1. W2SSe3 in P-6m2, no. 187, uniaxial strain ε = -3% along [11-20]: HSE06@PBE calculated smallest direct gap 1.836 eV